First-principles data

## ZnSnSSe, Br-for-Se substitution in a sheet, x_Br = 25%
DFT (LDA) results
remark: doubtful
M_tot per cell: 0.124 μB
largest single-site spin moment (m_max): 0.016 μB

## Al6BAs7 [R3m, rhombohedral], neutral vacant B site, 56-site supercell
r2SCANh results
M_tot per cell: 1 μB
largest single-site spin moment (m_max): 0.078 μB

## GdNbO4 [C2/c], Ag substituting for Nb, 1 in 4
PBEsol+SOC results
remark: doubtful
M_tot per cell: 27.82 μB
largest single-site spin moment (m_max): 6.732 μB
largest magnitude of the atomic orbital moment μ_L: 0.015 μB

## tantalum vanadium oxide Ta3V3O13 [Cm, monoclinic], N-for-O substitution (site 12 of 13), substituted fraction x = 1/26
hybrid DFT (HSE06) results
M_tot per cell: 7 μB
largest single-site spin moment (m_max): 1.573 μB

## Bi2O2Se [I4/mmm], Co substituting for Bi, 1 in 10
DFT (r2SCAN) results
M_tot per cell: 2 μB
largest single-site spin moment (m_max): 1.687 μB

## barium zinc chromium oxide BaZnCr2O8 [R-3, rhombohedral], neutral vacant O site (2-fold site), 36-site supercell
r2SCAN+rVV10 results
M_tot per cell: 2 μB
largest single-site spin moment (m_max): 1.444 μB

## tungsten molybdenum vanadium telluride WMo2VTe8 [P-6m2, hexagonal], neutral Mo self-interstitial, 36-site supercell
rVV10 results
remark: doubtful
M_tot per cell: 0.114 μB
largest single-site spin moment (m_max): 0.031 μB

## LiH2AsOF6 [Imma, orthorhombic], neutral vacant F site (site 1 of 2), 44-site supercell
OFR2 results
M_tot per cell: 1 μB

## scandium aluminum nitride Sc7AlN8 [P2/m, monoclinic], neutral vacant Sc site (site 3 of 5), 32-site supercell
DFT (r2SCAN) results
remark: doubtful: the moment doesn't fit the electron count, so bands are partly filled on this k-mesh
M_tot per cell: 2.521 μB
largest single-site spin moment (m_max): 0.378 μB

## rhombohedral lanthanum gallium oxide, W-for-Ga substitution, substituted fraction x = 1/8
BLYP results
M_tot per cell: 3 μB
largest single-site spin moment (m_max): 1.837 μB

## ReOCl4 [I4, tetragonal], S-for-O substitution, substituted fraction x = 1/5
rVV10 results
M_tot per cell: 4.995 μB
largest single-site spin moment (m_max): 0.569 μB

## Ga8Te3Se4S [P1, triclinic], As-for-Se substitution (site 3 of 4), substituted fraction x = 1/8
rVV10 results
remark: doubtful: the moment doesn't fit the electron count, so bands are partly filled on this k-mesh
M_tot per cell: 0.526 μB
largest single-site spin moment (m_max): 0.036 μB

## strontium lanthanum tantalum oxide Sr2LaTaO6 [P2_1/c, monoclinic], neutral Ta on the La site, 40-site supercell
r2SCAN+D3(BJ)-ATM results
remark: doubtful: the moment doesn't fit the electron count, so bands are partly filled on this k-mesh
M_tot per cell: 0.889 μB
largest single-site spin moment (m_max): 0.368 μB

## barium hafnium iron oxide Ba3HfFe2O9 [P-3m1, trigonal], neutral vacant Ba site (site 2 of 2), 30-site supercell
optPBE-vdW results
M_tot per cell: 14 μB
largest single-site spin moment (m_max): 2.985 μB

## α-B [R-3m], Be substituting for B (6-fold site), 8.33% Be
WC results
remark: doubtful: the moment doesn't fit the electron count, so bands are partly filled on this k-mesh
M_tot per cell: 0.587 μB
largest single-site spin moment (m_max): 0.100 μB

## AgGeAsO5 [C2/c, monoclinic], neutral vacant Ge site, 32-site supercell
DFT (r2SCAN) results
M_tot per cell: 0.000 μB
largest single-site spin moment (m_max): 0.424 μB